| crystal | symmetry | system | functional | remark | result |
|---|---|---|---|---|---|
| BiOS(100) | Cmce, No. 64 | - | r2SCAN+rVV10 | - | ionization energy (IE) calculated with a semilocal XC functional 4.95 eV; depth of the conduction band minimum below the vacuum level in semilocal DFT 4.32 eV |
| LiNaS | P4/nmm, No. 129 | - | r2SCAN+rVV10 | - | K_0 39 GPa |
| TaNi6Al | P63/mmc | interstitial Cl | DFT-r2SCAN | - | binding energy for single-Cl insertion -5.15 eV; lattice volume expansion due to a single chlorine interstitial 20.7 Å³; change in total magnetic moment of the cell on adding one Cl atom 0.00 μB |
| La2CaSe4 | I-42d, No. 122 | - | the study of doping limits (r2SCAN+rVV10, against HSE06's band edges) | - | upper limit of the Fermi level under n-type doping, measured down from the CBM -0.07 eV; p-type Fermi-level pinning energy above the valence-band maximum 1.29 eV |
| GaRh2Fe2 | R-3m, No. 166 | - | DFT-r2SCAN | - | modulus of rigidity (G) 76 GPa; tensile modulus 203 GPa |
| Hf3ZrN | Cm | interstitial Cl | DFT-r2SCAN | - | binding energy for single-Cl insertion 1.09 eV; lattice volume expansion due to a single chlorine interstitial 13.9 Å³; change in total magnetic moment of the cell on adding one Cl atom 0.00 μB |
| Ruddlesden-Popper barium orthoplumbate | I4/mmm, No. 139 | - | r2SCAN+rVV10 | - | elongation of the equilibrium crystal shape 1; particle flatness (Wulff model) 1.09; dominant facet family's share of the equilibrium crystal shape (ECS) area 33 %; weighted surface energy γ̄ (Wulff shape) 0.91 J/m^2; energy of formation of a 5 nm nanocrystal -2.157 eV/atom; equilibrium morphology sphericity 0.901 |
| MnMo3B4 | Pm, No. 6 | - | DFT-r2SCAN | - | magnetic moment per atom 0.00 Bohr magnetons per atom |
| La2ZnRhO6 | P21/c | - | DFT-r2SCAN | - | modulus of rigidity (G) 58 GPa; tensile modulus 156 GPa |
| TiHfBa2O6 | P4mm, No. 99 | - | DFT-r2SCAN | - | V/N 13.8 Å³ per atom |
| SrRb4I6 | R-3c, No. 167 | - | DFT-r2SCAN | - | K_0 11 GPa |
| TlPd7Sm8Sb16 | I-4m2, No. 119 | - | DFT-PBEsol | 4f moments left out | magnetic moment per atom 0.00 Bohr magnetons per atom |
| Rh7Er3P4 | C2/m, No. 12 | - | DFT-r2SCAN | 4f moments left out | magnetic moment per atom 0.00 Bohr magnetons per atom |
| Mn6LaGe6 | Cmmm, No. 65 | - | DFT-r2SCAN | - | density 6.95 g/cc; energy relative to the most stable decomposition products 102 meV per atom; cohesive energy 3.83 eV/atom; density of states at the Fermi level 0.35 per eV per atom |
| BiLiTe2 | R-3m, No. 166 | temperature: 300, doping: 20 | r2SCAN with spin-orbit coupling | - | electron conductivity effective mass m*_c (n = 10²⁰ cm⁻³, T = 300 K) 0.38 m0; (S²σ)_max for electron doping (CRTA, τ = 10 fs, T = 300 K) 3.7 μW/(cm K²); maximum n-type power factor along the best axis at 300 K (τ = 10 fs) 5.7 μW/(cm K²); hole conductivity effective mass m*_c (p = 10²⁰ cm⁻³, T = 300 K) 0.79 m0; peak thermoelectric power factor (PF) for holes at 300 K with a constant relaxation time of 10 fs 32.2 μW/(cm K²); maximum p-type power factor along the best axis at 300 K (τ = 10 fs) 33.8 μW/(cm K²) |
| ZrBaN2 | P4/nmm, No. 129 | ion: Li, by: interstitial, directions: 1 | r2SCAN (on a learned potential's structures, which DFT didn't relax again where its forces were small, with any size correction from that potential's own relaxations) | - | lithium interstitial migration energy along the most favorable pathway 0.71 eV |
| Ti2HfO6 | Pbcn, No. 60 | - | r2SCAN+rVV10 | - | calculated bandgap 3.61 eV |
| AgHg2InS4 | Cm | - | HSE06+D3 | - | magnetic moment per atom 0.00 Bohr magnetons per atom |
| Mo4N3 | I4/mmm, No. 139 | - | DFT-r2SCAN | - | enthalpy of formation -0.25 eV/atom |
| Nb2Ba2O7 | Cmc2_1, No. 36 | - | DFT-HSE06 | - | calculated bandgap 4.43 eV |
| CsAuSnS3 | P4/mcc | - | r2SCAN+rVV10 | - | density 5.10 g/cc; energy relative to the most stable decomposition products 23 meV per atom; cohesive energy 3.59 eV/atom |
| Mo2W3Nb2 | I4/mmm, No. 139 | - | DFT-r2SCAN | - | enthalpy of formation -0.07 eV/atom |
| Cu16Fe7InSn8Se32 | I-42m | - | DFT-r2SCAN | the magnetic order is undecided | magnetic moment per atom 0.06 Bohr magnetons per atom |
| BiSmO2Br2 | P4mm, No. 99 | - | r2SCAN+rVV10 | 4f moments left out | magnetic moment per atom 0.00 Bohr magnetons per atom |
| Ti2RbOSe2 | P4/mmm, No. 123 | - | DFT-r2SCAN | - | enthalpy of formation -1.95 eV/atom |
| PdGeSb | P2_13, No. 198 | - | r2SCAN+rVV10 | - | enthalpy of formation -0.18 eV/atom |
| RhNb3(100) | Pm-3n, No. 223 | - | DFT-r2SCAN | - | r2SCAN energy change on adsorption of CH4 without dissociation -0.25 eV |
| Au3Sb(NO2)4(NO3)16 | P-1 | (10-2) surface | r2SCAN+rVV10 | - | surface energy per unit area 0.19 J/m^2 |
| Ca2TmInSe5 | Cmc21 | - | DFT-HSE06 | 4f levels left out | calculated bandgap 2.25 eV |
| Ni4ErB | P6/mmm, No. 191 | - | DFT-r2SCAN | - | modulus of rigidity (G) 86 GPa; tensile modulus 223 GPa |
| Ni2ZrCaAs2 | P-3m1, No. 164 | - | DFT-r2SCAN | - | magnetic moment per atom 0.00 Bohr magnetons per atom |
| MnW3B4(110) | Pmm2, No. 25 | - | DFT-r2SCAN | - | surface energy per unit area 2.63 J/m^2 |